interstitial Ru in amorphous NbN, relaxed from the largest voids, mean over sites by DFT (r2SCAN) (remark: a learned potential made the glass) -> q<sub>Bader</sub>(Ru) at the lowest-barrier saddle point -0.02 e, atomic volume of Ru from Bader analysis, saddle point of the easiest hop 16.7 Å^3, magnetic moment of Ru at the saddle point of the jump with the lowest migration barrier 0.0 μB, nearest-neighbour distance of Ru at the saddle point of the lowest-barrier hop 2.00 Å